Calculated properties

When C16H10FNOS [P-1, No. 2] is calculated with r2SCAN+rVV10 shifted to the HSE06 gap, the optical absorption edge at 1 μm⁻¹ (direct transitions only) is 3.33 eV, the calculated blueshift of the absorption onset from the bandgap is 0.13 eV, the optical absorption edge at 10 μm⁻¹ (direct transitions only) is 3.37 eV, the α_dir(589 nm) is 0.00 per μm and the maximum theoretical PV efficiency for a 0.5-micrometer-thick absorber (direct absorption only) is 2.0 %.
When C20H26FNO2 [P1, No. 1] is calculated with r2SCAN+rVV10 shifted to the HSE06 gap, the optical absorption edge at 1 μm⁻¹ (direct transitions only) is 5.27 eV, the calculated blueshift of the absorption onset from the bandgap is 0.01 eV, the optical absorption edge at 10 μm⁻¹ (direct transitions only) is 5.27 eV, the α_dir(589 nm) is 0.00 per μm and the maximum theoretical PV efficiency for a 0.5-micrometer-thick absorber (direct absorption only) is 0.0 %.
When HgNO2 [P21/c] is calculated with r2SCAN+rVV10 shifted to the HSE06 gap, the optical absorption edge at 1 μm⁻¹ (direct transitions only) is 3.44 eV, the calculated blueshift of the absorption onset from the bandgap is 0.24 eV, the optical absorption edge at 10 μm⁻¹ (direct transitions only) is 3.61 eV, the α_dir(589 nm) is 0.00 per μm and the maximum theoretical PV efficiency for a 0.5-micrometer-thick absorber (direct absorption only) is 1.6 %.
We ran r2SCAN+rVV10 shifted to the HSE06 gap on NpInPb2Cl8 [P2/m, No. 10] and found that its optical absorption edge at 1 μm⁻¹ (direct transitions only) is 3.22 eV, its calculated blueshift of the absorption onset from the bandgap is 0.23 eV, its optical absorption edge at 10 μm⁻¹ (direct transitions only) is 4.21 eV, its α_dir(589 nm) is 0.00 per μm and its maximum theoretical PV efficiency for a 0.5-micrometer-thick absorber (direct absorption only) is 2.8 %.
When Zr5K4O12 [P-3m1, No. 164] is calculated with r2SCAN shifted to the HSE06 gap, the optical absorption edge at 1 μm⁻¹ (direct transitions only) is 5.48 eV, the calculated blueshift of the absorption onset from the bandgap is 0.84 eV, the optical absorption edge at 10 μm⁻¹ (direct transitions only) is 5.73 eV, the α_dir(589 nm) is 0.00 per μm and the maximum theoretical PV efficiency for a 0.5-micrometer-thick absorber (direct absorption only) is 0.0 %.
We ran r2SCAN shifted to the HSE06 gap on GaAgLiF5 [C2/c, No. 15] and found that its optical absorption edge at 1 μm⁻¹ (direct transitions only) is 5.86 eV, its calculated blueshift of the absorption onset from the bandgap is 1.22 eV, its optical absorption edge at 10 μm⁻¹ (direct transitions only) is 7.95 eV, its α_dir(589 nm) is 0.00 per μm and its maximum theoretical PV efficiency for a 0.5-micrometer-thick absorber (direct absorption only) is 0.0 %.
When TlRhS2O8 [C2/m, No. 12] is calculated with r2SCAN shifted to the HSE06 gap, the optical absorption edge at 1 μm⁻¹ (direct transitions only) is 3.81 eV, the calculated blueshift of the absorption onset from the bandgap is 0.51 eV, the optical absorption edge at 10 μm⁻¹ (direct transitions only) is 5.02 eV, the α_dir(589 nm) is 0.00 per μm and the maximum theoretical PV efficiency for a 0.5-micrometer-thick absorber (direct absorption only) is 0.6 %.
When Cs3Tl3GeBr8 [R-3m] is calculated with r2SCAN+rVV10 shifted to the HSE06 gap, the optical absorption edge at 1 μm⁻¹ (direct transitions only) is 3.82 eV, the calculated blueshift of the absorption onset from the bandgap is 0.06 eV, the optical absorption edge at 10 μm⁻¹ (direct transitions only) is 4.54 eV, the α_dir(589 nm) is 0.00 per μm and the maximum theoretical PV efficiency for a 0.5-micrometer-thick absorber (direct absorption only) is 0.2 %.
We ran r2SCAN+rVV10 shifted to the HSE06 gap on BaZnTiSe4 [P4/nbm] and found that its optical absorption edge at 1 μm⁻¹ (direct transitions only) is 3.15 eV, its calculated blueshift of the absorption onset from the bandgap is 0.52 eV, its optical absorption edge at 10 μm⁻¹ (direct transitions only) is 3.31 eV, its α_dir(589 nm) is 0.00 per μm and its maximum theoretical PV efficiency for a 0.5-micrometer-thick absorber (direct absorption only) is 2.7 %.
We ran r2SCAN shifted to the HSE06 gap on PbRe2O8 [P31m] and found that its optical absorption edge at 1 μm⁻¹ (direct transitions only) is 5.05 eV, its calculated blueshift of the absorption onset from the bandgap is 0.00 eV, its optical absorption edge at 10 μm⁻¹ (direct transitions only) is 5.15 eV, its α_dir(589 nm) is 0.00 per μm and its maximum theoretical PV efficiency for a 0.5-micrometer-thick absorber (direct absorption only) is 0.0 %.
When Tl3(HSeO4)(SeO4) [Cm] is calculated with r2SCAN shifted to the HSE06 gap, the optical absorption edge at 1 μm⁻¹ (direct transitions only) is 4.95 eV, the calculated blueshift of the absorption onset from the bandgap is 0.07 eV, the optical absorption edge at 10 μm⁻¹ (direct transitions only) is 5.19 eV, the α_dir(589 nm) is 0.00 per μm and the maximum theoretical PV efficiency for a 0.5-micrometer-thick absorber (direct absorption only) is 0.0 %.
We ran r2SCAN+U shifted to the HSE06 gap on MnNi3Na6Sb2O12 [P2, No. 3] and found that its optical absorption edge at 1 μm⁻¹ (direct transitions only) is 3.95 eV, its calculated blueshift of the absorption onset from the bandgap is 1.12 eV, its optical absorption edge at 10 μm⁻¹ (direct transitions only) is 5.27 eV, its α_dir(589 nm) is 0.00 per μm and its maximum theoretical PV efficiency for a 0.5-micrometer-thick absorber (direct absorption only) is 0.4 %.